HZO in Pc, No. 7, V_O-Mg_Hf associate, polar orthorhombic phase, Hf and Zr in alternate (001) planes, charge -1, spin 1/2, on the O site with 2 Hf and 1 Zr at a mean 2.11 Å, about C1 symmetry, nucleus: Zr with 6 O at 2.02 to 2.23 Å, with the most spin by DD-PBE0 on HSE06 geometries (remark: the isotropic part is numerically unsure by about 3 MHz; the isotropic part lacks core polarization) -> isotropic ⁹¹Zr hyperfine coupling a -88.3 MHz
I adatom on Rh(111) at an initial EtCp coverage of 1.9 nm⁻², cell cross-section 1.57 nm^2 by rev-vdW-DF2 (remark: this method missed its lab check on clean surfaces; the clean surface's cell may differ in width) -> change in adsorption energy from the clean surface (positive if weaker) 0.10 eV